Simulation summary

Task: estimate the r2SCAN result for the (0001) surface of LaPdP (P6_3/mmc) (top layer half a layer of La, then PdP).
Answer: γ_surf 1.42 J m-2

Q: What does r2SCAN with HSE06 band edges give for Ti replacing Ta (TiTa) in Sr2CoTaO6 (Fm-3m) (at the chemical potential limit most favorable to the defect) (remark: further charges may be stable)?
A: The E_form at the VBM (q = 0) is 1.65 eV and the E_form at the VBM (q = -1) is 2.23 eV.

Task: estimate the r2SCAN+rVV10 result for the (001) surface of Sr3InP3 (Pnma) (top layer Sr, then Sr and P).
Answer: γ_surf 0.69 J m-2

Task: estimate the r2SCAN+rVV10 result for Ag2In2Se3S (C2).
Answer: enthalpy of formation -0.51 eV per atom

Task: estimate the r2SCAN result for a chemically disordered alloy of Zr0.5Sc0.5B12 (Fm-3m).
Answer: enthalpy of formation -0.23 eV per atom

Task: estimate the HSE06 result for Cl replacing C paired with N replacing C (ClC–NC) in 4H-SiC.
Answer: (+3/+2) defect level above the top of the valence band 1.38 eV, (+3/+2) defect level below the bottom of the conduction band 1.76 eV, (+2/+1) defect level above the top of the valence band 2.31 eV, (+2/+1) defect level below the bottom of the conduction band 0.83 eV, (+1/0) defect level above the top of the valence band 2.56 eV and (+1/0) defect level below the bottom of the conduction band 0.58 eV

Q: What does r2SCAN give for DyFe2SiC (Cmcm)?
A: The V/N is 13.5 Å³ per atom.

Q: What does r2SCAN+rVV10 with HSE06 band edges give for Br replacing Te (BrTe) in RhGeTe3 (R-3) (at the chemical potential limit most favorable to the defect)?
A: The E_form at the VBM (q = +1) is 1.17 eV, the E_form at the VBM (q = 0) is 1.73 eV and the E_form at the VBM (q = -1) is 1.98 eV.

Q: What does r2SCAN with HSE06 band edges give for a vacancy on the Ta sublattice (VTa) in hexagonal perovskite Ba5Ta4O15 (Wyckoff 2d, x = 1/3, y = 2/3, z = 0.9) (remark: further charges may be stable)?
A: The number of unpaired electrons in the +1 charge state is 0.00, the number of unpaired electrons in the 0 charge state is 1, the number of unpaired electrons in the -2 charge state is 1 and the number of unpaired electrons in the -5 charge state is 0.00.

Task: estimate the r2SCAN with HSE06 band edges result for N replacing Te (NTe) in Sr2TeF2 (I4/mmm).
Answer: (+2/+1) defect level above the top of the valence band 0.03 eV, (+2/+1) defect level below the bottom of the conduction band 3.09 eV, (+1/-1) defect level above the top of the valence band 1.89 eV and (+1/-1) defect level below the bottom of the conduction band 1.23 eV

Task: estimate the r2SCAN with HSE06 band edges result for F replacing O (FO) in Ca6SnO8 (Fm-3m) (24e (0.22, 0, 0), under optimal growth conditions for forming this defect).
Answer: E_form at the VBM (q = +1) -2.39 eV and E_form at the VBM (q = -1) 5.92 eV

Task: estimate the r2SCAN+rVV10 result for the (112) surface of Ba2Ca2BiSbS (I4mm) (top layer half a layer of S, then Sb, from the bulk band edges).
Answer: valence band maximum below the vacuum level 4.15 eV